{"compound": "KHgCl3", "space_group": "Pm-3m", "experiment": "KHgCl3 (phase not stated): formation enthalpy -671.1 kJ/mol", "method": "HSEsol", "formation energy [eV/atom]": -1.24}
{"compound": "monoclinic LaNiReO6", "space_group": "P2_1/m, no. 11", "method": "DFT (PBEsol)", "formation energy [eV/atom]": -2.03}
{"compound": "tetragonal CaCu2Si2", "space_group": "I4/mmm, no. 139", "method": "DFT (PBE)", "formation energy [eV/atom]": -0.41}
{"compound": "tetragonal Li2BaSi2", "space_group": "I4/mmm, no. 139", "method": "DFT (PBE)", "formation energy [eV/atom]": -0.30}
{"compound": "CdMn2Te4", "space_group": "Imma", "method": "r2SCAN meta-GGA", "formation energy [eV/atom]": -0.38}
{"compound": "CsBi2F7", "space_group": "R-3m", "method": "r2SCAN meta-GGA", "formation energy [eV/atom]": -2.66}
{"compound": "orthorhombic CaLuTa2N4", "space_group": "Pnnm, no. 58", "method": "r2SCAN meta-GGA", "formation energy [eV/atom]": -1.56}
{"compound": "orthorhombic ordered NTe0.5S1.5", "space_group": "Pnma, no. 62", "method": "r2SCAN+D4", "formation energy [eV/atom]": 0.49}
{"compound": "Rb2TlAsI6", "space_group": "Fm-3m", "method": "r2SCAN meta-GGA", "formation energy [eV/atom]": -0.89}
{"compound": "Zr4GaP", "space_group": "I422", "method": "r2SCAN meta-GGA", "formation energy [eV/atom]": -0.89}
{"compound": "tetragonal yttrium oxytelluride", "space_group": "I4/mmm, no. 139", "method": "DFT (PBE)", "formation energy [eV/atom]": -2.96}
{"compound": "cubic LiPd2Pb", "space_group": "Fm-3m, no. 225", "method": "r2SCAN meta-GGA", "formation energy [eV/atom]": -0.43}